Calculated properties

cubic MoMnFeGa in No. 216, (110)-oriented surface, 8.2 Å thick layer
functional: PBEsol
theoretical band gap: 0.0 eV